DFT results

Q: What does HSE12 give for YAlCO in R-3m?
A: The elastic constant C13 is 104.6 GPa, the elastic constant C33 is 291.8 GPa, the elastic constant C44 is 123.0 GPa, the Poisson's ratio (Hill average) is 0.218, the longitudinal speed of sound in a polycrystal is 8.485 km/s and the transverse speed of sound in a polycrystal is 5.095 km/s.

Q: What does LDA give for CsCdBiBr6 in P312?
A: The elastic constant C13 is 12.64 GPa, the elastic constant C33 is 8.93 GPa, the elastic constant C44 is 6.90 GPa, the Poisson's ratio (Hill average) is 0.359, the longitudinal speed of sound in a polycrystal is 1.889 km/s and the transverse speed of sound in a polycrystal is 0.885 km/s.

Task: estimate the PBEsol result for ScNaTe2 in P-3m1.
Answer: elastic constant C13 19.28 GPa, elastic constant C33 57.24 GPa, elastic constant C44 20.34 GPa, Poisson's ratio (Hill average) 0.251, longitudinal speed of sound in a polycrystal 3.652 km/s and transverse speed of sound in a polycrystal 2.106 km/s

Task: estimate the PBEsol result for La2SSeH2 in P-3m1.
Answer: elastic constant C13 48.83 GPa, elastic constant C33 128.6 GPa, elastic constant C44 57.56 GPa, Poisson's ratio (Hill average) 0.226, longitudinal speed of sound in a polycrystal 5.114 km/s and transverse speed of sound in a polycrystal 3.042 km/s

Task: estimate the r²SCAN result for BaIrCuZn in R3m.
Answer: elastic constant C13 24.77 GPa, elastic constant C33 105.2 GPa, elastic constant C44 10.83 GPa, Poisson's ratio (Hill average) 0.340, longitudinal speed of sound in a polycrystal 3.512 km/s and transverse speed of sound in a polycrystal 1.727 km/s

Task: estimate the rev-vdW-DF2 result for TeAsBr in P3m1.
Answer: elastic constant C13 15.59 GPa, elastic constant C33 34.10 GPa, elastic constant C44 14.43 GPa and Poisson's ratio (Hill average) 0.246

Task: estimate the PBEsol result for ScHfN2 in R-3m.
Answer: elastic constant C13 131.0 GPa, elastic constant C33 464.6 GPa, elastic constant C44 192.8 GPa, Drude plasma energy (mean over directions) 6.783 eV, Drude plasma energy (in the basal plane) 6.771 eV and Drude plasma energy (along c) 6.809 eV

Q: What does PBEsol give for Ca2AuAg in P4/mmm?
A: The elastic constant C13 is 40.02 GPa, the elastic constant C33 is 70.45 GPa, the elastic constant C44 is 25.98 GPa, the Drude plasma energy (mean over directions) is 6.353 eV, the Drude plasma energy (in the basal plane) is 6.433 eV and the Drude plasma energy (along c) is 6.190 eV.

Q: What does PBEsol give for MgHgZnS3 in P3m1?
A: The elastic constant C13 is 44.05 GPa, the elastic constant C33 is 107.9 GPa, the elastic constant C44 is 17.08 GPa, the Poisson's ratio (Hill average) is 0.358, the longitudinal speed of sound in a polycrystal is 4.349 km/s and the transverse speed of sound in a polycrystal is 2.045 km/s.

Q: What does LDA give for KCdTlCl6 in P312 (remark: doubtful: it relaxed to a cell whose proportions differ from the given one's by over 8%)?
A: The elastic constant C13 is 15.44 GPa, the elastic constant C33 is 20.06 GPa, the elastic constant C44 is 7.91 GPa, the Poisson's ratio (Hill average) is 0.362, the longitudinal speed of sound in a polycrystal is 2.854 km/s and the transverse speed of sound in a polycrystal is 1.327 km/s.

Q: What does GAM give for YCoH6 in R-3m?
A: The elastic constant C13 is 32.86 GPa, the elastic constant C33 is 113.0 GPa, the elastic constant C44 is 30.14 GPa, the Poisson's ratio (Hill average) is 0.250, the longitudinal speed of sound in a polycrystal is 5.505 km/s and the transverse speed of sound in a polycrystal is 3.180 km/s.

Q: What does PBEsol give for TiZn2Si in P4/mmm?
A: The elastic constant C13 is 78.12 GPa, the elastic constant C33 is 218.3 GPa, the elastic constant C44 is 87.84 GPa, the Drude plasma energy (mean over directions) is 5.135 eV, the Drude plasma energy (in the basal plane) is 5.485 eV and the Drude plasma energy (along c) is 4.351 eV.